[DFT (LDA)] NbMo2CN2 (No. 156), neutral H interstitial defect, 24-atom supercell: average DOS within approximately ±0.4 eV of the Fermi level = 0.330 states/eV per atom